Simulation summary

Q: What does G0W0 from PBEsol give for PoTe [Fm-3m, No. 225] (start: PBEsol)?
A: The inelastic lifetime τ of 2 eV electrons from PBEsol-based G0W0 is 5.1 fs, the hot-electron inelastic scattering length at 2 eV by G0W0 starting from PBEsol is 5.6 nm, the quasihole lifetime at 2 eV from one-shot GW on top of PBEsol is 5.8 fs, the hot-hole inelastic scattering length at 2 eV by G0W0 starting from PBEsol is 6.2 nm and the hot-electron inelastic scattering length at 5 eV by G0W0 starting from PBEsol is 5.2 nm.

Task: estimate the G0W0 from PBEsol result for D03 TaW3 (start: PBEsol).
Answer: inelastic lifetime τ of 2 eV electrons from PBEsol-based G0W0 18.7 fs, hot-electron inelastic scattering length at 2 eV by G0W0 starting from PBEsol 13.2 nm, quasihole lifetime at 2 eV from one-shot GW on top of PBEsol 10.1 fs, hot-hole inelastic scattering length at 2 eV by G0W0 starting from PBEsol 4.3 nm and hot-electron inelastic scattering length at 5 eV by G0W0 starting from PBEsol 1.5 nm

Task: estimate the G0W0 from PBEsol result for Fe4Co8Ga3Si [R-3m, No. 166].
Answer: inelastic lifetime τ of 2 eV electrons from PBEsol-based G0W0 4.0 fs, hot-electron inelastic scattering length at 2 eV by G0W0 starting from PBEsol 3.4 nm, hot-electron inelastic scattering length at 5 eV by G0W0 starting from PBEsol 1.0 nm, quasihole lifetime at 2 eV from one-shot GW on top of PBEsol 5.9 fs, hot-hole inelastic scattering length at 2 eV by G0W0 starting from PBEsol 0.5 nm and ratio of majority-spin to minority-spin electron inelastic mean free paths at 2 eV (G0W0 on PBEsol) 5.0

Q: What does G0W0 from PBEsol give for Fe2CoRh [P4/mmm, No. 123]?
A: The inelastic lifetime τ of 2 eV electrons from PBEsol-based G0W0 is 2.2 fs, the hot-electron inelastic scattering length at 2 eV by G0W0 starting from PBEsol is 1.5 nm, the hot-electron inelastic scattering length at 5 eV by G0W0 starting from PBEsol is 1.2 nm, the quasihole lifetime at 2 eV from one-shot GW on top of PBEsol is 5.0 fs, the hot-hole inelastic scattering length at 2 eV by G0W0 starting from PBEsol is 0.8 nm and the ratio of majority-spin to minority-spin electron inelastic mean free paths at 2 eV (G0W0 on PBEsol) is 18.4.

Q: What does G0W0 from PBEsol give for Fe8Co3Ga [P4/mmm, No. 123] (start: PBEsol)?
A: The inelastic lifetime τ of 2 eV electrons from PBEsol-based G0W0 is 3.2 fs, the hot-electron inelastic scattering length at 2 eV by G0W0 starting from PBEsol is 1.0 nm, the quasihole lifetime at 2 eV from one-shot GW on top of PBEsol is 4.2 fs, the hot-hole inelastic scattering length at 2 eV by G0W0 starting from PBEsol is 0.5 nm, the hot-electron inelastic scattering length at 5 eV by G0W0 starting from PBEsol is 0.9 nm and the ratio of majority-spin to minority-spin electron inelastic mean free paths at 2 eV (G0W0 on PBEsol) is 23.4.

Task: estimate the G0W0 from PBEsol result for Fe2Pd [Immm, No. 71].
Answer: inelastic lifetime τ of 2 eV electrons from PBEsol-based G0W0 1.9 fs, hot-electron inelastic scattering length at 2 eV by G0W0 starting from PBEsol 0.9 nm, hot-electron inelastic scattering length at 5 eV by G0W0 starting from PBEsol 1.2 nm, quasihole lifetime at 2 eV from one-shot GW on top of PBEsol 3.2 fs, hot-hole inelastic scattering length at 2 eV by G0W0 starting from PBEsol 0.7 nm and ratio of majority-spin to minority-spin electron inelastic mean free paths at 2 eV (G0W0 on PBEsol) 25.1

Q: What does G0W0 from PBEsol give for Mn3FeNi6 [Pm, No. 6] (start: PBEsol)?
A: The inelastic lifetime τ of 2 eV electrons from PBEsol-based G0W0 is 3.4 fs, the hot-electron inelastic scattering length at 2 eV by G0W0 starting from PBEsol is 0.9 nm, the quasihole lifetime at 2 eV from one-shot GW on top of PBEsol is 2.5 fs, the hot-hole inelastic scattering length at 2 eV by G0W0 starting from PBEsol is 0.3 nm, the hot-electron inelastic scattering length at 5 eV by G0W0 starting from PBEsol is 1.0 nm and the ratio of majority-spin to minority-spin electron inelastic mean free paths at 2 eV (G0W0 on PBEsol) is 31.3.

Q: What does G0W0 from PBEsol give for Mn2Fe3Ni3 [P-4m2, No. 115] (start: PBEsol)?
A: The inelastic lifetime τ of 2 eV electrons from PBEsol-based G0W0 is 2.9 fs, the hot-electron inelastic scattering length at 2 eV by G0W0 starting from PBEsol is 0.7 nm, the quasihole lifetime at 2 eV from one-shot GW on top of PBEsol is 2.8 fs, the hot-hole inelastic scattering length at 2 eV by G0W0 starting from PBEsol is 0.4 nm, the hot-electron inelastic scattering length at 5 eV by G0W0 starting from PBEsol is 1.0 nm and the ratio of majority-spin to minority-spin electron inelastic mean free paths at 2 eV (G0W0 on PBEsol) is 40.1.

Q: What does G0W0 from PBEsol give for Po2Te [P-3m1, No. 164] (start: PBEsol)?
A: The inelastic lifetime τ of 2 eV electrons from PBEsol-based G0W0 is 4.7 fs, the hot-electron inelastic scattering length at 2 eV by G0W0 starting from PBEsol is 4.9 nm, the quasihole lifetime at 2 eV from one-shot GW on top of PBEsol is 5.8 fs, the hot-hole inelastic scattering length at 2 eV by G0W0 starting from PBEsol is 7.4 nm and the hot-electron inelastic scattering length at 5 eV by G0W0 starting from PBEsol is 5.0 nm.

Task: estimate the G0W0 from PBEsol result for Fe3Ni2 [I4/mmm, No. 139].
Answer: inelastic lifetime τ of 2 eV electrons from PBEsol-based G0W0 2.9 fs, hot-electron inelastic scattering length at 2 eV by G0W0 starting from PBEsol 1.0 nm, hot-electron inelastic scattering length at 5 eV by G0W0 starting from PBEsol 1.2 nm, quasihole lifetime at 2 eV from one-shot GW on top of PBEsol 2.5 fs, hot-hole inelastic scattering length at 2 eV by G0W0 starting from PBEsol 0.5 nm and ratio of majority-spin to minority-spin electron inelastic mean free paths at 2 eV (G0W0 on PBEsol) 20.6

Q: What does G0W0 from PBEsol give for MnCoNi2 [P4/mmm]?
A: The inelastic lifetime τ of 2 eV electrons from PBEsol-based G0W0 is 3.2 fs, the hot-electron inelastic scattering length at 2 eV by G0W0 starting from PBEsol is 1.1 nm, the hot-electron inelastic scattering length at 5 eV by G0W0 starting from PBEsol is 1.2 nm, the quasihole lifetime at 2 eV from one-shot GW on top of PBEsol is 1.9 fs, the hot-hole inelastic scattering length at 2 eV by G0W0 starting from PBEsol is 0.4 nm and the ratio of majority-spin to minority-spin electron inelastic mean free paths at 2 eV (G0W0 on PBEsol) is 16.5.

Task: estimate the G0W0 from PBEsol result for MnCo3 [Cmcm, No. 63] (start: PBEsol).
Answer: inelastic lifetime τ of 2 eV electrons from PBEsol-based G0W0 3.2 fs, hot-electron inelastic scattering length at 2 eV by G0W0 starting from PBEsol 1.1 nm, quasihole lifetime at 2 eV from one-shot GW on top of PBEsol 2.9 fs, hot-hole inelastic scattering length at 2 eV by G0W0 starting from PBEsol 0.4 nm, hot-electron inelastic scattering length at 5 eV by G0W0 starting from PBEsol 1.0 nm and ratio of majority-spin to minority-spin electron inelastic mean free paths at 2 eV (G0W0 on PBEsol) 26.7

Task: estimate the G0W0 from PBEsol result for AgAuZn2 [I-4m2, No. 119] (start: PBEsol).
Answer: inelastic lifetime τ of 2 eV electrons from PBEsol-based G0W0 20.8 fs, hot-electron inelastic scattering length at 2 eV by G0W0 starting from PBEsol 24.8 nm, quasihole lifetime at 2 eV from one-shot GW on top of PBEsol 14.4 fs, hot-hole inelastic scattering length at 2 eV by G0W0 starting from PBEsol 15.1 nm and hot-electron inelastic scattering length at 5 eV by G0W0 starting from PBEsol 5.2 nm

Task: estimate the G0W0 from PBEsol result for Fe4CoPd [P3m1, No. 156].
Answer: inelastic lifetime τ of 2 eV electrons from PBEsol-based G0W0 2.5 fs, hot-electron inelastic scattering length at 2 eV by G0W0 starting from PBEsol 0.9 nm, hot-electron inelastic scattering length at 5 eV by G0W0 starting from PBEsol 1.1 nm, quasihole lifetime at 2 eV from one-shot GW on top of PBEsol 3.9 fs, hot-hole inelastic scattering length at 2 eV by G0W0 starting from PBEsol 0.5 nm and ratio of majority-spin to minority-spin electron inelastic mean free paths at 2 eV (G0W0 on PBEsol) 31.5

Task: estimate the G0W0 from PBEsol result for Fe8Co3Cu [P4/mmm, No. 123] (start: PBEsol).
Answer: inelastic lifetime τ of 2 eV electrons from PBEsol-based G0W0 3.7 fs, hot-electron inelastic scattering length at 2 eV by G0W0 starting from PBEsol 1.1 nm, quasihole lifetime at 2 eV from one-shot GW on top of PBEsol 4.2 fs, hot-hole inelastic scattering length at 2 eV by G0W0 starting from PBEsol 0.6 nm, hot-electron inelastic scattering length at 5 eV by G0W0 starting from PBEsol 1.2 nm and ratio of majority-spin to minority-spin electron inelastic mean free paths at 2 eV (G0W0 on PBEsol) 31.8

Task: estimate the G0W0 from PBEsol result for Al5Si3 [Pmma, No. 51] (start: PBEsol).
Answer: inelastic lifetime τ of 2 eV electrons from PBEsol-based G0W0 13.7 fs, hot-electron inelastic scattering length at 2 eV by G0W0 starting from PBEsol 8.2 nm, quasihole lifetime at 2 eV from one-shot GW on top of PBEsol 14.1 fs, hot-hole inelastic scattering length at 2 eV by G0W0 starting from PBEsol 8.7 nm and hot-electron inelastic scattering length at 5 eV by G0W0 starting from PBEsol 2.2 nm